Simulation summary

* gaseous Ti(SiH3)(NMe2)3⁻, doublet, anion of: tris(dimethylamido)(silyl)titanium: ωB97X-D3(BJ) largest N-Ti-Si angle 109 degrees